r2SCAN+D4 gives La2I2Br (C2/m) (remark: the crystal is unstable) a reaction energy for release of solid iodine of 2.04 eV per I atom.